DFT results

compound & space group & method & remark & result \\
\hline
WMoOBr7 & P1 & r2SCAN+rVV10 & - & maximum local magnetic moment 2.04 μ_B; magnetisation μ0M 0.00 T; E(lowest non-FM order) − E(FM) -172 meV per magnetic atom \\
Li3V3O8 & R-3m & r2SCAN+U & - & maximum local magnetic moment 0.61 μ_B; magnetisation μ0M 0.17 T; unsigned degree of spin polarisation at EF 100 %; E(lowest non-FM order) − E(FM) 1 meV per magnetic atom \\
Li₅Sr₄Mn₂N₈ & C2, monoclinic & DFT-r2SCAN & the magnetic order is undecided & maximum local magnetic moment 1.45 μ_B; magnetisation μ0M 0.00 T; E(lowest non-FM order) − E(FM) -1 meV per magnetic atom \\
calcium gadolinium aluminate & I4mm, tetragonal & DFT-r2SCAN & - & maximum local magnetic moment 6.85 μ_B; magnetisation μ0M 0.00 T; E(lowest non-FM order) − E(FM) -1 meV per magnetic atom \\
CaLaFeAs4 & Fmm2 & DFT-r2SCAN & - & maximum local magnetic moment 2.88 μ_B; magnetisation μ0M 0.00 T; unsigned degree of spin polarisation at EF 0.0 %; E(lowest non-FM order) − E(FM) -410 meV per magnetic atom \\
SrAgGe & P6₃/mmc, hexagonal & DFT-r2SCAN & - & maximum local magnetic moment 0.13 μ_B; magnetisation μ0M 0.07 T; unsigned degree of spin polarisation at EF 54 %; E(lowest non-FM order) − E(FM) 13 meV per magnetic atom \\
CoTiAs2O6 & I-42d & r2SCAN+U & - & maximum local magnetic moment 2.56 μ_B; magnetisation μ0M 0.00 T; E(lowest non-FM order) − E(FM) -7.1 meV per magnetic atom \\
Y₃Rh₂As₂ & R3̄m, rhombohedral & DFT-PBE & - & maximum local magnetic moment 0.33 μ_B; magnetisation μ0M 0.05 T; unsigned degree of spin polarisation at EF 29 %; E(lowest non-FM order) − E(FM) 0.0 meV per magnetic atom \\
TiFe₃N & P4/mmm, tetragonal & DFT-r2SCAN & - & maximum local magnetic moment 2.80 μ_B; magnetisation μ0M 1.59 T; unsigned degree of spin polarisation at EF 34 %; E(lowest non-FM order) − E(FM) 78 meV per magnetic atom \\
MgMnSiO4 & Pnma & r2SCAN+U & - & maximum local magnetic moment 4.24 μ_B; magnetisation μ0M 0.00 T; E(lowest non-FM order) − E(FM) -14 meV per magnetic atom \\
CuSiO₂F₂ & Cmcm, orthorhombic & DFT-r2SCAN & - & maximum local magnetic moment 0.71 μ_B; magnetisation μ0M 0.00 T; E(lowest non-FM order) − E(FM) -15 meV per magnetic atom \\
GdI2Cl & C2/m & r2SCAN+rVV10 & - & maximum local magnetic moment 6.95 μ_B; magnetisation μ0M 0.00 T; E(lowest non-FM order) − E(FM) -1 meV per magnetic atom \\